Simulation summary

- Li2TeS3 (P21/c), (001) surface, 3.8 Å film: GGA-PBEsol electron affinity (EA) 3.98 eV
- Sr2ZnPAs (Cmc21), (100) surface, 4.2 Å film: HSE computed band gap 0.85 eV
- monoclinic ordered Cd<sub>0.8</sub>Zn<sub>0.2</sub>Te (Cm), neutral cadmium vacancy (site 1 of 4), 30-atom cell, from the pure elements: r²SCAN+D3(BJ) (remark: doubtful) E<sub>form</sub> 2.77 eV
- CdZnSiGeAs4 (I-4): GGA-PBEsol D<sub>calc</sub> 5.184 g/cm^3, mean distance to the closest neighbouring atom 2.425 Å, unit cell dimension a 5.763 Å, unit cell dimension c 11.15 Å, average distance d<sub>avg</sub> from Si to the 4 nearest atoms 2.379 Å, average distance d<sub>avg</sub> from Ge to the 4 nearest atoms 2.441 Å
- cubic MgMnRhPt (F-43m), (110)-oriented surface, 8.6 Å film: TASK density of states within about 0.2 eV of the Fermi energy 0.425 states/eV per atom, spin polarisation in the vicinity of the Fermi level 5.62 %, max. atomic spin moment m<sub>s</sub> 4.303 μB
- monoclinic ZrPd<sub>6</sub>Au<sub>2</sub> (C2/m), (100)-oriented surface, 12.6 Å film: GGA-PBEsol work function Φ 4.93 eV
- trigonal MgCdZn<sub>4</sub>Te<sub>6</sub> (P3m1), neutral tellurium vacancy (site 1 of 6), 48-atom cell, from the pure elements: r²SCAN E<sub>form</sub> 2.55 eV
- monoclinic Nb<sub>2</sub>W<sub>2</sub>Mo<sub>3</sub> (C2/m): HSE03+SOC computed band gap 0.00 eV
- cubic ZrNi<sub>4</sub>In (F-43m), palladium-for-nickel substitution, 1 in 16: r²SCAN+rVV10 substitutional energy -0.10 eV
- cubic Al<sub>5</sub>S<sub>8</sub> (F-43m), (001)-oriented surface, 9.8 Å film: r²SCAN+D3(BJ)-ATM density of states within about 0.2 eV of the Fermi energy 0.268 states/eV per atom
- rhombohedral VCo<sub>2</sub>Ni (R-3m), (0001)-oriented surface, 12.0 Å film: GGA-PBEsol (remark: doubtful) work function Φ 5.23 eV
- lithium aluminum selenide LiAlSe2 (I-42d), (110) slab, 4.1 Å thick film: HSE ionization potential (IP) 6.87 eV
- monoclinic ordered Mg<sub>0.5</sub>Hg<sub>0.5</sub>S (Cm), (010)-oriented surface, 6.2 Å film: sX-LDA electron affinity (EA) 4.11 eV
- In5Al3P8 (Cm), neutral In vacancy (site 3 of 5), 32-atom cell: r²SCAN (remark: doubtful: the moment doesn't fit the electron count, so bands are partly filled on this k-mesh) total magnetic moment per cell 1.222 μB, max. atomic spin moment m<sub>s</sub> 0.445 μB
- chalcopyrite ZnSiAs<sub>2</sub>, bromine-for-arsenic substitution, 1 in 16: GGA-PBEsol substitutional energy 1.25 eV
- monoclinic NbTi<sub>5</sub>C<sub>6</sub> (C2/m), (010)-oriented surface, 9.2 Å film: HSE computed band gap 0.00 eV
- rhombohedral In<sub>2</sub>Al<sub>3</sub>P<sub>3</sub>Sb<sub>2</sub> (R3m), magnesium-for-indium substitution (next to 1 P and 3 Sb), 1 in 8: SevenNet-l3i5 (machine-learned potential) substitutional energy -0.78 eV
- hexagonal MgTi<sub>5</sub> (P-6m2), (11-20)-oriented surface, 7.3 Å film: HISS computed band gap 0.00 eV
- tetragonal Hf<sub>2</sub>MnIn (P4/mmm), (110)-oriented surface, 8.9 Å film: r²SCAN density of states within about 0.2 eV of the Fermi energy 0.613 states/eV per atom
- monoclinic Pt<sub>3</sub>Si, gold-for-silicon substitution, 1 in 8: r²SCAN density of states within about 0.4 eV of the Fermi energy 0.451 states/eV per atom
- double perovskite Sr<sub>2</sub>CeIrO<sub>6</sub>, (010)-oriented surface, 11.7 Å film: GGA-PBEsol E<sub>surf</sub> 1.21 J/m^2
- D022 TaNi<sub>3</sub> (I4/mmm), (100)-oriented surface, 7.2 Å film: HSE computed band gap 0.00 eV
- Fr3KCl4 (Cmmm): LAK atomic volume 41.3 Å³/atom
- tetragonal Ca<sub>3</sub>Pd<sub>2</sub>Ag (P4/mmm), gold-for-silver substitution, 1 in 4: HISS density of states within about 0.4 eV of the Fermi energy 0.316 states/eV per atom